Calculated properties

| Compound | Space group | Method | Lowest optical phonon at the zone centre (negative if imaginary) [cm⁻¹] |
|---|---|---|---|
| Al$_{3}$GaS$_{4}$Se$_{2}$ | Cm | HSE06 | 59.35 |